{"compound": "In₂SbTe", "space_group": "P4/mmm", "method": "r²SCAN+rVV10", "surface energy of the lowest termination of the easiest face [J/m²]": 0.39, "work function of the lowest termination of the easiest face [eV]": 4.48}
{"compound": "Hg₁₁Te₁₂", "space_group": "P-42m", "method": "r²SCAN+rVV10", "surface energy of the lowest termination of the easiest face [J/m²]": 0.03}
{"compound": "Zr₁₃Lu₆N₂₀", "space_group": "R-3m", "method": "DFT-r2SCAN", "surface energy of the lowest termination of the easiest face [J/m²]": 0.46, "work function of the lowest termination of the easiest face [eV]": 7.17}
{"compound": "Ac₃BaSbTe₃", "space_group": "P4/mmm", "method": "r²SCAN+rVV10", "surface energy of the lowest termination of the easiest face [J/m²]": 0.40, "work function of the lowest termination of the easiest face [eV]": 1.99}
{"compound": "Co₃NaO₆", "space_group": "C2/m", "method": "DFT-PBEsol", "surface energy of the lowest termination of the easiest face [J/m²]": 0.32, "work function of the lowest termination of the easiest face [eV]": 7.34}
{"compound": "Ca4NbO4", "space_group": "I4/mmm", "method": "DFT-r2SCAN", "surface energy of the lowest termination of the easiest face [J/m²]": 0.78}
{"compound": "Au₄Cu₆Pt₁₃Na₁₀Cs₂", "space_group": "C2/m", "method": "DFT-r2SCAN", "surface energy of the lowest termination of the easiest face [J/m²]": 0.02, "work function of the lowest termination of the easiest face [eV]": 1.40}
{"compound": "CsSc8Te10", "space_group": "Pmm2", "method": "DFT-r2SCAN", "surface energy of the lowest termination of the easiest face [J/m²]": 0.16, "work function of the lowest termination of the easiest face [eV]": 1.22}
{"compound": "Co₅Mo₆Si₂", "space_group": "C2/m", "system": "element: Si", "method": "DFT-PBEsol", "surface energy of the lowest termination of the easiest face [J/m²]": 2.66, "work function of the lowest termination of the easiest face [eV]": 5.04, "share of Si in the easiest face as seen from above [%]": 32}
{"compound": "TaThGaSrN₃", "space_group": "Cmcm", "method": "DFT-r2SCAN", "surface energy of the lowest termination of the easiest face [J/m²]": 0.80, "work function of the lowest termination of the easiest face [eV]": 1.51}
{"compound": "CuPd₁₀Sc₁₂Ba₂Sb₁₂S₂", "space_group": "Pmm2", "method": "DFT-r2SCAN", "surface energy of the lowest termination of the easiest face [J/m²]": 0.84}
{"compound": "Nb₄Ba₂O₆N", "space_group": "I4/mmm", "method": "DFT-r2SCAN", "surface energy of the lowest termination of the easiest face [J/m²]": 0.56, "work function of the lowest termination of the easiest face [eV]": 1.20}